## Sn2CuCo2Hf2Li (0001) (space group R3m), no spin
DFT-r2SCAN results
remark: may be polar
surface energy σ: 1.58 J/m2

## PtLa4CTe2 (01-15) (space group R-3m)
DFT-r2SCAN results
surface energy σ: 0.61 J/m2

## MgGeSe2 (10-14) (space group R-3m)
DFT-r2SCAN results
surface energy σ: 0.24 J/m2

## W6BaBr3Cl11 (10-10) (space group P31c)
DFT-r2SCAN results
surface energy σ: 0.17 J/m2

## TaY4N5 (001) (space group I4/m)
DFT-r2SCAN results
surface energy σ: 1.06 J/m2

## ZnCdP4 (111) (space group C2)
DFT-r2SCAN results
remark: may be polar
surface energy σ: 0.63 J/m2

## baddeleyite-type NbON (space group P21/c), (100) surface
r²SCAN+rVV10 results
surface energy σ: 1.59 J/m2

## In3SbTe2 (011) (space group Immm)
r²SCAN+rVV10 results
surface energy σ: 0.51 J/m2

## Sc2SiBSe (20-23) (space group P6_3/mmc)
DFT-r2SCAN results
surface energy σ: 1.25 J/m2

## AlGaTl2Te4 (310) (space group I-42m)
DFT-r2SCAN results
surface energy σ: 0.24 J/m2

## TlCs2As7 (102) (space group P2_12_12_1)
r²SCAN+rVV10 results
surface energy σ: 0.22 J/m2

## Mn2Ni3Mg8O13 (13-2) (space group P1)
DFT-r2SCAN results
surface energy σ: 1.03 J/m2